Relaxed structures from a DFT study of N2H4 adsorbed on Mo(321) precovered with 5.4 I per nm²

They can include metastable forms and reference structures, such as a clean host or a free molecule. Learned potentials proposed many of the starting structures, and made any amorphous part.

A slab (H4I6Mo66N2), relaxed in rev-vdW-DF2 with the first 30 atoms held:
78
Lattice="9.9571 0 0 -1.9914 11.1768 0 0 0 25" pbc="T T F"
Mo 0 0 6
Mo 7.966 1.863 6
Mo 5.974 3.726 6
Mo 3.983 5.588 6
Mo 1.991 7.451 6
Mo 0 9.314 6
Mo 2.987 0.532 6.841
Mo 0.996 2.395 6.841
Mo 8.961 4.258 6.841
Mo 6.97 6.121 6.841
Mo 4.978 7.983 6.841
Mo 2.987 9.846 6.841
Mo 5.974 1.065 7.683
Mo 3.983 2.927 7.683
Mo 1.991 4.79 7.683
Mo 0 6.653 7.683
Mo 7.966 8.516 7.683
Mo 5.974 10.379 7.683
Mo 8.961 1.597 8.525
Mo 6.97 3.46 8.525
Mo 4.978 5.322 8.525
Mo 2.987 7.185 8.525
Mo 0.996 9.048 8.525
Mo -0.996 10.911 8.525
Mo 3.983 0.266 9.366
Mo 1.991 2.129 9.366
Mo 0 3.992 9.366
Mo 7.966 5.854 9.366
Mo 5.974 7.717 9.366
Mo 3.983 9.58 9.366
Mo 7.003 0.798 10.213
Mo 4.999 2.655 10.207
Mo 3.008 4.521 10.215
Mo 1.012 6.392 10.208
Mo -0.987 8.255 10.232
Mo 6.99 10.111 10.225
Mo 4.006 6.911 11.027
Mo 0.057 1.308 11.063
Mo 8.009 3.186 11.06
Mo 6.017 5.052 11.066
Mo 2.027 8.768 11.054
Mo 0.039 10.631 11.064
Mo 1.025 3.718 11.834
Mo 3.028 1.846 11.909
Mo -0.973 5.573 11.91
Mo 6.968 7.465 11.899
Mo 5.019 9.301 11.914
Mo 3.006 11.156 11.863
Mo 7.975 0.477 12.728
Mo 5.988 2.36 12.727
Mo 3.98 4.249 12.734
Mo 1.996 6.079 12.749
Mo 0.015 7.937 12.713
Mo 8 9.794 12.807
Mo 0.995 1.123 13.501
Mo 8.99 2.918 13.468
Mo 6.981 4.87 13.509
Mo 4.953 6.668 13.482
Mo 3.01 8.524 13.486
Mo 1.062 10.399 13.539
Mo 4.035 1.557 14.281
Mo 1.996 3.485 14.297
Mo 0.073 5.238 14.263
Mo 7.907 7.122 14.335
Mo 4.019 10.964 14.276
Mo 5.96 9.073 14.392
I 7.018 2.884 15.507
N 2.203 8.365 15.563
I -1.891 10.658 15.646
H 1.709 7.465 15.677
N 1.202 9.425 15.652
H 0.331 9.031 16.048
I 5.658 6.775 16.21
H 2.884 8.473 16.334
H 1.563 10.128 16.316
I 3.084 2.651 16.719
I -0.49 6.389 16.718
I 4.505 10.415 16.945

A slab (H4I6Mo66N2), relaxed in rev-vdW-DF2 with the first 30 atoms held:
78
Lattice="9.9571 0 0 -1.9914 11.1768 0 0 0 25" pbc="T T F"
Mo 0 0 6
Mo 7.966 1.863 6
Mo 5.974 3.726 6
Mo 3.983 5.588 6
Mo 1.991 7.451 6
Mo 0 9.314 6
Mo 2.987 0.532 6.841
Mo 0.996 2.395 6.841
Mo 8.961 4.258 6.841
Mo 6.97 6.121 6.841
Mo 4.978 7.983 6.841
Mo 2.987 9.846 6.841
Mo 5.974 1.065 7.683
Mo 3.983 2.927 7.683
Mo 1.991 4.79 7.683
Mo 0 6.653 7.683
Mo 7.966 8.516 7.683
Mo 5.974 10.379 7.683
Mo 8.961 1.597 8.525
Mo 6.97 3.46 8.525
Mo 4.978 5.322 8.525
Mo 2.987 7.185 8.525
Mo 0.996 9.048 8.525
Mo -0.996 10.911 8.525
Mo 3.983 0.266 9.366
Mo 1.991 2.129 9.366
Mo 0 3.992 9.366
Mo 7.966 5.854 9.366
Mo 5.974 7.717 9.366
Mo 3.983 9.58 9.366
Mo 7.002 0.802 10.215
Mo 4.999 2.649 10.214
Mo 3.008 4.519 10.216
Mo 1.014 6.39 10.209
Mo -0.987 8.256 10.228
Mo 6.993 10.114 10.222
Mo 4.005 6.908 11.034
Mo 0.059 1.309 11.062
Mo 8.008 3.186 11.059
Mo 6.013 5.047 11.062
Mo 2.026 8.766 11.056
Mo 0.042 10.632 11.064
Mo 1.028 3.712 11.837
Mo 3.031 1.845 11.917
Mo -0.971 5.577 11.901
Mo 6.966 7.464 11.889
Mo 5.009 9.301 11.892
Mo 3.016 11.15 11.877
Mo 7.974 0.483 12.718
Mo 3.986 4.247 12.74
Mo 0.009 7.932 12.711
Mo 5.987 2.351 12.753
Mo 1.995 6.073 12.751
Mo 8.007 9.801 12.795
Mo 0.983 1.113 13.511
Mo 8.988 2.92 13.466
Mo 6.987 4.891 13.493
Mo 4.952 6.657 13.496
Mo 3.004 8.527 13.497
Mo 1.053 10.404 13.533
Mo 4.019 1.552 14.289
Mo 1.997 3.479 14.298
Mo 0.064 5.244 14.258
Mo 7.913 7.11 14.344
Mo 5.967 9.087 14.31
Mo 4.039 10.911 14.312
I 7.024 2.989 15.513
N 2.162 8.407 15.572
N 1.116 9.427 15.627
H 1.713 7.488 15.725
I 7.924 10.707 15.674
H 0.241 8.987 15.963
I 5.612 7.008 16.25
H 2.834 8.585 16.34
H 1.414 10.121 16.334
I 3.066 2.701 16.718
I -0.519 6.374 16.721
I 4.028 10.803 17.084

A slab (H4I6Mo66N2), relaxed in rev-vdW-DF2 with the first 30 atoms held:
78
Lattice="9.9571 0 0 -1.9914 11.1768 0 0 0 25" pbc="T T F"
Mo 0 0 6
Mo 7.966 1.863 6
Mo 5.974 3.726 6
Mo 3.983 5.588 6
Mo 1.991 7.451 6
Mo 0 9.314 6
Mo 2.987 0.532 6.841
Mo 0.996 2.395 6.841
Mo 8.961 4.258 6.841
Mo 6.97 6.121 6.841
Mo 4.978 7.983 6.841
Mo 2.987 9.846 6.841
Mo 5.974 1.065 7.683
Mo 3.983 2.927 7.683
Mo 1.991 4.79 7.683
Mo 0 6.653 7.683
Mo 7.966 8.516 7.683
Mo 5.974 10.379 7.683
Mo 8.961 1.597 8.525
Mo 6.97 3.46 8.525
Mo 4.978 5.322 8.525
Mo 2.987 7.185 8.525
Mo 0.996 9.048 8.525
Mo -0.996 10.911 8.525
Mo 3.983 0.266 9.366
Mo 1.991 2.129 9.366
Mo 0 3.992 9.366
Mo 7.966 5.854 9.366
Mo 5.974 7.717 9.366
Mo 3.983 9.58 9.366
Mo 6.984 0.803 10.226
Mo 4.991 2.661 10.219
Mo 3.011 4.522 10.224
Mo 1.019 6.386 10.209
Mo -0.974 8.251 10.214
Mo 6.985 10.123 10.204
Mo 0.02 10.641 11.033
Mo 0.043 1.317 11.057
Mo 8.005 3.174 11.064
Mo 6.021 5.035 11.065
Mo 4.023 6.91 11.07
Mo 2.041 8.769 11.07
Mo 6.997 7.457 11.82
Mo 4.99 0.006 11.872
Mo 3.015 1.846 11.928
Mo 1.024 3.707 11.859
Mo -0.959 5.58 11.914
Mo 5.005 9.299 11.908
Mo 8.003 0.476 12.725
Mo 3.991 4.193 12.75
Mo -0.003 7.963 12.729
Mo 5.982 2.33 12.793
Mo 1.999 6.078 12.757
Mo 7.992 9.812 12.753
Mo 8.957 2.948 13.472
Mo 6.968 4.902 13.489
Mo 5.015 6.646 13.482
Mo 2.999 8.601 13.525
Mo 0.994 10.412 13.453
Mo 0.97 1.096 13.56
Mo 1.99 3.484 14.293
Mo 0.038 5.256 14.287
Mo 7.976 7.225 14.307
Mo 6.08 8.964 14.268
Mo 3.991 10.856 14.318
Mo 3.989 1.548 14.378
I 6.921 2.945 15.523
I 3.053 6.585 15.503
H 9.228 0.777 15.712
N 0.305 0.81 15.764
H -1.24 10.055 15.903
I 1.84 10.371 16.114
H 0.566 1.661 16.28
N -1.179 10.872 16.529
I -0.834 6.497 16.709
I 5.44 10.019 16.732
I 3.085 2.903 16.778
H -1.832 10.692 17.303

A slab (H4I6Mo66N2), relaxed in rev-vdW-DF2 with the first 30 atoms held:
78
Lattice="9.9571 0 0 -1.9914 11.1768 0 0 0 25" pbc="T T F"
Mo 0 0 6
Mo 7.966 1.863 6
Mo 5.974 3.726 6
Mo 3.983 5.588 6
Mo 1.991 7.451 6
Mo 0 9.314 6
Mo 2.987 0.532 6.841
Mo 0.996 2.395 6.841
Mo 8.961 4.258 6.841
Mo 6.97 6.121 6.841
Mo 4.978 7.983 6.841
Mo 2.987 9.846 6.841
Mo 5.974 1.065 7.683
Mo 3.983 2.927 7.683
Mo 1.991 4.79 7.683
Mo 0 6.653 7.683
Mo 7.966 8.516 7.683
Mo 5.974 10.379 7.683
Mo 8.961 1.597 8.525
Mo 6.97 3.46 8.525
Mo 4.978 5.322 8.525
Mo 2.987 7.185 8.525
Mo 0.996 9.048 8.525
Mo -0.996 10.911 8.525
Mo 3.983 0.266 9.366
Mo 1.991 2.129 9.366
Mo 0 3.992 9.366
Mo 7.966 5.854 9.366
Mo 5.974 7.717 9.366
Mo 3.983 9.58 9.366
Mo 6.986 0.801 10.222
Mo 5.009 2.652 10.211
Mo 3.013 4.527 10.222
Mo 1.015 6.378 10.212
Mo -0.979 8.258 10.219
Mo 6.997 10.11 10.217
Mo 0.051 1.308 11.045
Mo 4.007 6.896 11.046
Mo 8.007 3.182 11.078
Mo 6.021 5.029 11.07
Mo 2.027 8.75 11.051
Mo 0.048 10.63 11.051
Mo 3.035 1.864 11.871
Mo 1.004 3.721 11.904
Mo -0.981 5.598 11.905
Mo 6.98 7.432 11.864
Mo 4.995 9.277 11.884
Mo 3.004 11.164 11.928
Mo 7.994 0.47 12.706
Mo 4.014 4.227 12.736
Mo 0.036 7.98 12.719
Mo 6.008 2.373 12.818
Mo 1.987 6.101 12.785
Mo 8.022 9.8 12.755
Mo 0.982 1.078 13.435
Mo 8.984 2.992 13.457
Mo 7.023 4.78 13.531
Mo 4.985 6.597 13.473
Mo 3.033 8.486 13.522
Mo 1.03 10.364 13.511
Mo 5.957 9.034 14.24
Mo 3.782 1.618 14.333
Mo 1.99 3.401 14.269
Mo 7.929 7.178 14.289
Mo 3.982 10.937 14.261
Mo 0.061 5.428 14.353
I 9.235 0.036 15.493
H 1.023 7.67 15.456
I 6.106 2.182 15.755
N 0.362 7.045 15.967
I 6.154 5.816 16.085
N -0.87 7.815 16.14
H -0.64 8.819 16.246
I 3.911 8.899 16.267
I 0.873 11.082 16.381
I 0.549 3.738 16.65
H 0.775 6.796 16.88
H 8.621 7.488 16.996
